Compound	Case	Method	Remark	Most stable charge state over the full EF range of the a-InGa₃Zn₂O₈ bandgap [e]
hydrogen interstitial close to the amorphous HfO₂/amorphous InGa₃Zn₂O₈ interface	depth of 6.3 Å in amorphous InGa₃Zn₂O₈ from interface 1, 1 O neighbor(s) in charge state +1, 1 Ga and 1 Zn neighbor(s) in charge state -1	DFT (r2SCAN)	one site in one model; shallow levels aren't counted; includes a wider rearrangement of the stack	1